Calculated properties

MnFeNi (space group Cm, monoclinic); GGA-PBEsol; average DOS within approximately ±0.4 eV of the Fermi level 1.369 states/eV per atom; largest local spin magnetic moment μ_spin 1.744 Bohr magnetons
InAgO (space group C2/m, monoclinic); GGA-PBE; average DOS within approximately ±0.4 eV of the Fermi level 0.183 states/eV per atom
W2CrOsO12 (space group Imm2, orthorhombic); GGA-PBE; average DOS within approximately ±0.4 eV of the Fermi level 0.279 states/eV per atom
TiTa3Co8 (space group P3m1), +1.5% uniaxial strain along [0001]; GGA-PBE; average DOS within approximately ±0.4 eV of the Fermi level 1.376 states/eV per atom
W2HfSnS8 (space group C2/m, monoclinic); GGA-PBEsol; average DOS within approximately ±0.4 eV of the Fermi level 0.399 states/eV per atom
KOs2S6 (space group Fd-3m, cubic), under 8 GPa pressure; GGA-PBE; average DOS within approximately ±0.4 eV of the Fermi level 0.777 states/eV per atom
In3Ga3N4As2 (space group Cm), +2% biaxial strain in the (001) plane; GGA-PBEsol; average DOS within approximately ±0.4 eV of the Fermi level 0.082 states/eV per atom; mean in-plane stress σ∥ (positive = tensile) 2.541 GPa
Li2Pd2PtSN8 (space group C2/m); PW91; average DOS within approximately ±0.4 eV of the Fermi level 0.571 states/eV per atom